DFT results

monoclinic HfO2 [P21/c], In on Hf's site next to Sn on Hf's site, charge 0, spin 1/2, about C1 symmetry, nucleus: O with 2 Hf at 2.01 to 2.04 Å and 1 In at 2.20 Å, 2.8 Å from the atom with the most spin by DD-PBE0 on HSE06 geometries (remark: a lower, rearranged state exists) -> isotropic hyperfine interaction with the oxygen-17 nucleus -2.71 MHz, ¹⁷O dipolar hyperfine coupling T (A∥ = a_iso + 2T) -4.83 MHz, e²qQ/h for ¹⁷O 0.70 MHz, Voronoi spin population of the atom 0.025 electrons
sapphire (Al₂O₃), C–Cl complex (C_Al–Cl_O), charge +1, spin 1/2, about C1 symmetry, nucleus: O with 1 C at 1.40 Å and 3 Al at 1.95 to 2.18 Å, 1.4 Å from the atom with the most spin by PBEsol on HSE06 geometries -> isotropic hyperfine interaction with the oxygen-17 nucleus -20.3 MHz, ¹⁷O dipolar hyperfine coupling T (A∥ = a_iso + 2T) -9.63 MHz, e²qQ/h for ¹⁷O -8.68 MHz, Voronoi spin population of the atom 0.053 electrons